DFT-PBEsol predicts that wurtzite carborundum has a lattice constant a of 3.081 Å, a cell parameter along the c axis of 5.057 Å, a calculated density of 3.202 g/cm^3, an average nearest-neighbor distance of 1.887 Å and a minimum interatomic distance excluding H atoms of 1.887 Å. Experimentally, it has a = 3.076, c = 5.058 Å (2H) and a density of 3.2 g/cm³ (2H wurtzite, single crystal, X-ray density, X-ray diffraction).
DFT-PBE gives a (110)-oriented surface of zinc-blende gallium mononitride (7.9 Å film) an E_vac − E_VBM of 5.76 eV. Measurements on GaN (P63mc) find an ionisation energy of 7.5 eV (p-type; sum of electron affinity and band gap).
DFT-r2SCAN predicts that AuAg₉Bi₂ (#65) has a calculated density of 11.30 g/cm^3, an average nearest-neighbor distance of 2.920 Å, a lattice constant a of 6.023 Å, a unit cell dimension b of 18.12 Å, a cell parameter along the c axis of 4.269 Å and an average distance from Bi to its 12 nearest neighbors of 3.055 Å.
DFT-PBE gives HfZr₂CN₂ (#44) a lattice constant a of 3.264 Å, a unit cell dimension b of 4.608 Å, a cell parameter along the c axis of 9.810 Å, a calculated density of 9.024 g/cm^3, an average nearest-neighbor distance of 2.294 Å and a shortest interatomic contact of 2.275 Å.